First-principles data

diamond cubic elemental silicon, point defect Al_i, charge +1 by GGA-PBEsol (remark: from a small supercell, whose images affect the defect strongly) -> distance from Al to Si (the 4 nearest Si) 2.48 Å, stretching force constant between Al and Si (the 4 nearest Si) 5.0 eV/Å², distance from Al to Si (the 5th to 10th nearest Si) 2.75 Å, stretching force constant between Al and Si (the 5th to 10th nearest Si) 1.9 eV/Å²
Ti(CH3CH(CH3)O)N adsorbed on N/Ti-terminated TiN(100) by rev-vdW-DF2 -> net Bader charge on the adsorbate -0.54 e, work function change on adsorption (one adsorbate per 1.07 nm²) 0.28 eV, highest harmonic wavenumber of the adsorbate 3013 cm-1